First-principles data

* amorphous oxide with a metal composition of In:Ga:Zn = 5:1:6, O atom (bonded to 1 Ga and 3 Zn; 2.90 Å from the defect) at an O vacancy holding one H (charge +1; as H on metal; the missing O was bonded to 2 In and 1 Ga; nearest metals Ga at 1.8 Å, In at 2.5 Å, In at 2.5 Å, Zn at 3.2 Å and In at 3.6 Å): HSE06 on r2SCAN geometries (remark: such values missed their lab check; a learned potential made the glass) ¹⁷O quadrupole coupling constant (C_Q) 1.87 MHz
* initially bare α-MoO3(010), after replacing 1.5 O per nm² by S, reaction O(surface) + H2S(g) → S(surface) + H2O(g), 1.29 nm² supercell: HSE06//r2SCAN+rVV10 (remark: not checked against measurements; the slab may be too thin) mean energy of reaction for building up this coverage from zero -0.07 eV, average reaction energy from 0.8 per nm² to this coverage -0.08 eV
* YAG (Al5O12Y3), iridium replacing aluminum (Ir(Al)), Wyckoff 16a site, 6-fold coordinated by O, mean neighbour distance 1.92 Å: HSE06 shortest Ir–O separation, defect charge +3 1.91 angstrom, iridium displacement from the lattice site in the +3 charge state 0.00 angstrom, shortest Ir–O separation, defect charge +2 1.94 angstrom, iridium displacement from the lattice site in the +2 charge state 0.00 angstrom, shortest Ir–O separation, defect charge +1 1.98 angstrom, iridium displacement from the lattice site in the +1 charge state 0.00 angstrom
* ordered In0.25Al0.75As (P-43m), vanadium replacing aluminum, atomically ordered alloy: HSE06 shortest V–As separation, defect charge 0 2.49 angstrom, vanadium displacement from the lattice site in the 0 charge state 0.01 angstrom, shortest V–As separation, defect charge -1 2.53 angstrom, vanadium displacement from the lattice site in the -1 charge state 0.11 angstrom
* third intermediate of the wet etch of Si₃N₄ by aqueous H2F3⁻, for cleavage of the Si-N bond of the cluster Si(NH2)F2-N(SiH3)2, 3 further explicit waters, etchant at 1 mol/L, associative path; at this point: adduct: B3LYP-D4/C-PCM internuclear distance of the scissile Si–N bond to the leaving group 1.818 angstrom
* gaseous Co(CH3O)Cl: ωB97M-V//ωB97X-D3(BJ) multiplicity of the electronic ground state 4
* the reaction Ru(C6H6)(chd)* + O* → Ru(chd)* + cyclo[CH(O)CHCHCHCHCH]* on Ru(0001) precovered with 5.0 O per nm², 1.59 nm² cell, chd: 1,3-cyclohexadiene: optB88-vdW//rev-vdW-DF2 (remark: the same calculation in rev-vdW-DF2 missed its lab check on clean surfaces' barriers; the clean surface's value is doubtful; only an estimate, as no saddle converged; the clean surface's cell may differ in width) ΔETS relative to the clean surface (gas-phase reference for both) 0.56 eV
* MgZnO2, Pmc2₁ phase, with 12.5% of Zn replaced by Ce (2.6 × 10^21 cm^-3), ordered-alloy model without spin-orbit coupling, periodic arrangement of neutral dopant atoms, undoped bulk r2SCAN cell dimensions: HSE06 on r2SCAN geometries (remark: not checked against measurements; one dopant per cell can't show mixed charge states) free-electron count per dopant 1